HgYCsS3 [Cmcm] | HSE06+D3 | formation energy -1.54 eV per atom
V2Cr2C3 [C2/m], (31-1) surface, no spin | DFT-PBEsol | E_surf 2.09 J m-2